Simulation summary

crystal & symmetry & theory & result \\
\hline
cubic CoRhZnGe & F$\bar{4}$3m & r²SCAN with spin–orbit coupling & magneto-crystalline anisotropy energy density K$_{MCA}$ -0.49 MJ/m³; magnetic anisotropy energy (MAE) -0.15 meV per magnetic atom \\
rhombohedral Bi$_{6}$TeO$_{12}$ & R$\bar{3}$ & GW (G0W0@r²SCAN) & calculated E$_{g}$ (direct) 4.07 eV; Z factor at the valence band edge 0.77; Z$_{CBM}$ 0.81; calculated band gap with SOC 3.68 eV; calculated direct gap E$_{g}$,dir with spin-orbit coupling included 3.89 eV \\
monoclinic C$_{8}$H$_{10}$FN$_{3}$O$_{5}$ & P2$_{1}$ & r²SCAN+rVV10 & B/G 2.17; longitudinal sound velocity v$_{L}$ 4.14 km/s; transverse wave speed c$_{T}$ 2.21 km/s; average sound velocity 2.47 km/s; Θ$_{D}$ 357 K; minimal lattice thermal conductivity (k$_{min}$) 1.1 W/mK \\
TaRu3 & Pm-3m & r²SCAN & mean net atomic charge of Ta from Bader analysis 1.43 e; mean net atomic charge of Ru from Bader analysis -0.48 e \\